crystal; system; theory; remark; result
Ge–H bond breaking by F⁻ attack on Ge(SiH3)F2-H in water (cluster model for SiGe); 3 further explicit waters, etchant at 1 mol/L, associative path; LC-ωPBE-D3(BJ)/SMD//B3LYP-D4; "this method missed its lab check; the change with temperature is unreliable; ωB97M-V's barriers for Ge and SiGe are far above those from measured etch rates"; log10 of the Eyring rate constant per bond (s⁻¹) at 80 °C and 1 M etchant -10.5
aqueous cleavage of the In-O bond of [In(OH)3-OSi(OH)3]⁻ (a cluster model of a silicate of In) by acid hydrolysis with H3O⁺; 3 further explicit waters, etchant at 1 mol/L, hydrolysis; ωB97M-V/C-PCM//B3LYP-D4; "this method missed its lab check; the change with temperature is unreliable; the metal has fewer neighbors than in many solids, so may react far more easily than its film; the metal may hold too few waters; ωB97M-V's barriers on metals are below measured ones; forms with a further bridge, which can be much lower, were left out"; "log10 of the Eyring rate constant per bond (s⁻¹) at 80 °C and 1 M etchant 5.7; log10 of the Eyring rate constant per bond (s⁻¹) at 160 °C and 1 M etchant 6.9"
cleavage of the Hf–O bond of the hafnium silicate cluster model Hf(OH)3-OSi(OH)3 by HF2⁻ in water; 3 further explicit waters, etchant at 1 mol/L, a path on which the metal first binds the new group; ωB97M-V/C-PCM//B3LYP-D4; "this method missed its lab check; the change with temperature is unreliable; rough, as its top isn't a saddle; the metal has fewer neighbors than in many solids, so may react far more easily than its film; the metal may hold too few waters; ωB97M-V's barriers on metals are below measured ones; forms with a further bridge, which can be much lower, were left out"; log10 of the Eyring rate constant per bond (s⁻¹) at 80 °C and 1 M etchant 0.9
aqueous cleavage of the Si-C bond of Si(OH)3-CH2Cl (a cluster model of a low-k film, as made or after a plasma) by acid hydrolysis with H3O⁺; 3 further explicit waters, etchant at 1 mol/L, direct path with no adduct; DLPNO-CCSD(T)/CBS//B3LYP-D4 plus ωB97M-V/SMD solvation; "this method missed its lab check; the change with temperature is unreliable; probably too high, as the hydronium must stay beside the bond"; "log10 of the Eyring rate constant per bond (s⁻¹) at 80 °C and 1 M etchant -19.5; log10 of the Eyring rate constant per bond (s⁻¹) at 160 °C and 1 M etchant -15.4"
aqueous-phase Si–O bond scission by HF + H3O⁺ in the SiO2 model cluster Si(OSiH3)(OH)F-OSiH3; 3 further explicit waters, etchant at 1 mol/L, its parts already together, associative path; LC-ωPBE-D3(BJ)/SMD//B3LYP-D4; "this method missed its lab check; the change with temperature is unreliable"; log10(k_Eyring/s⁻¹) per bond at 80 °C with 1 mol/L pre-associated etchant 2.5
rupture of the B–O bond of B(OH)2-OSi(OH)3 (a molecular model of borosilicate glass) by the H2F3⁻ anion in water; 3 further explicit waters, etchant at 1 mol/L, associative path; ωB97M-V/C-PCM//B3LYP-D4; "this method missed its lab check; the change with temperature is unreliable"; log10 of the Eyring rate constant per bond (s⁻¹) at 80 °C and 1 M etchant 5.0
the aqueous cleavage of the B-N bond of B(OH)2-NHBH2 (a cluster model of boron nitride) by HF2⁻; 3 further explicit waters, etchant at 1 mol/L, associative path; LC-ωPBE-D3(BJ)/SMD//B3LYP-D4; "this method missed its lab check; the change with temperature is unreliable"; log10 of the Eyring rate constant per bond (s⁻¹) at 80 °C and 1 M etchant 1.5
the aqueous cleavage of the Si-N bond of SiF3-NHSiH3 (a cluster model of silicon nitride) by OH⁻; 3 further explicit waters, etchant at 1 mol/L, associative path; ωB97M-V/C-PCM//B3LYP-D4; "this method missed its lab check; the change with temperature is unreliable; ωB97M-V's Si-N barriers are far below those from measured etch rates"; log10 of the Eyring rate constant per bond (s⁻¹) at 80 °C and 1 M etchant 3.8
oxidation of a model Si(100) site by H2O2 in water (Si-Si bond of SiHF-Si, edge of a Si10 cage with H caps); 3 further explicit waters, etchant at 1 mol/L, multistep oxidation; r2SCAN-D4/SMD//B3LYP-D4; "this method missed its lab check; the change with temperature is unreliable"; log10 of the Eyring rate constant per bond (s⁻¹) at 80 °C and 1 M etchant 5.0
the aqueous cleavage of the Si-H bond of Si(OH)-H on an edge of a ten-atom cage cut from silicon and capped with H, as on a (100) face (a cluster model of silicon) by water; 3 further explicit waters, in pure water, associative path; PBE0-D3(BJ)/SMD//B3LYP-D4; "this method missed its lab check; the change with temperature is unreliable"; "common logarithm of the transition-state theory (TST) rate per bond per second in pure water at 80 °C -2.5; common logarithm of the transition-state theory (TST) rate per bond per second in pure water at 160 °C -1.4"
aqueous Ge-O scission with HF as the etching species (Ge(OH)2F-OGe(OH)3 cluster for GeO2); 3 further explicit waters, etchant at 1 mol/L, associative path; LC-ωPBE-D3(BJ)/SMD//B3LYP-D4; "this method missed its lab check; the change with temperature is unreliable"; log10 of the Eyring rate constant per bond (s⁻¹) at 80 °C and 1 M etchant 7.5
aqueous Ga-N scission with HF as the etching species (Ga(OH)2(H2O)-NH2 cluster for GaN); 3 further explicit waters, etchant at 1 mol/L, a path on which the metal first binds the new group; LC-ωPBE-D3(BJ)/SMD//B3LYP-D4; "this method missed its lab check; the change with temperature is unreliable; the metal has fewer neighbors than in many solids, so may react far more easily than its film; the metal may hold too few waters; ωB97M-V's barriers on metals are below measured ones"; log10 of the Eyring rate constant per bond (s⁻¹) at 80 °C and 1 M etchant 5.6
aqueous cleavage of the Si-O bond of Si(OSiH3)3-OH (a cluster model of SiO2) by OH⁻; 3 further explicit waters, etchant at 1 mol/L, associative path; ωB97M-V/C-PCM//B3LYP-D4; "this method missed its lab check; the change with temperature is unreliable"; log10 of the Eyring rate constant per bond (s⁻¹) at 80 °C and 1 M etchant 3.2
aqueous cleavage of the Ge-O bond of GeH(GeH3)2-OH (a cluster model of germanium) by F⁻; 3 further explicit waters, etchant at 1 mol/L, associative path; r2SCAN-D4/SMD//B3LYP-D4; "this method missed its lab check; the change with temperature is unreliable; rough, as its top isn't a saddle"; log10 of the Eyring rate constant per bond (s⁻¹) at 80 °C and 1 M etchant -0.9
aqueous cleavage of the Zn-O bond of Zn(OH)(H2O)2-OZn(OH)(H2O)2 (a cluster model of an oxide of In, Ga, Zn or Sn, such as IGZO or ITO) by two HF; 3 further explicit waters, etchant at 1 mol/L, its parts already together, a path on which the metal first binds the new group; PBE0-D3(BJ)/SMD//B3LYP-D4; "this method missed its lab check; the change with temperature is unreliable; the metal has fewer neighbors than in many solids, so may react far more easily than its film; the metal may hold too few waters; ωB97M-V's barriers on metals are below measured ones; forms with a further bridge, which can be much lower, were left out"; log10(k_Eyring/s⁻¹) per bond at 80 °C with 1 mol/L pre-associated etchant 7.2
the aqueous cleavage of the Si-C bond of Si(OH)3-CH2SiH3 (a cluster model of SiC or SiCO) by OH⁻; 2 further explicit waters, etchant at 1 mol/L, associative path; DLPNO-CCSD(T)/CBS//B3LYP-D4 plus ωB97M-V/SMD solvation; "this method missed its lab check; the change with temperature is unreliable"; log10 of the Eyring rate constant per bond (s⁻¹) at 80 °C and 1 M etchant -1.6